Computed values

formula; space group; functional; remark; result
rhombohedral GeZr3SnO10; R3m, rhombohedral; hybrid DFT (HSE06); -; calculated min. direct gap 3.942 eV
tetragonal ordered SrAu5Al0.5Ga0.5; P-4m2, tetragonal; DFT (PBEsol); -; "ρ_calc 13.86 g cm⁻³; ⟨d_NN⟩ 2.778 angstrom; a-axis lattice constant 7.128 angstrom; unit cell dimension c 5.284 angstrom; average nearest-neighbor distance at the 12-coordinate Sr site 3.221 angstrom"
tetragonal MnFe3Se4; P-42m, tetragonal; DFT (PBEsol); -; net magnetic moment μ 0.03 Bohr magnetons per atom
monoclinic CoIrGe2; P2_1, monoclinic; mBEEF; doubtful: it includes the strain energy of another functional's geometry; heat of formation -0.19 eV/atom